First-principles data

Q: What does SCAN give for MgLi2SiS4 (space group #121)?
A: The calculated band gap is 3.65 eV.

Q: What does MS1 give for SnZrSe2Te2 (space group #8) (under biaxial strain of -1.2% in the (100) plane)?
A: The electronic density of states near the Fermi level (within about 0.2 eV) is 0.244 states/eV per atom.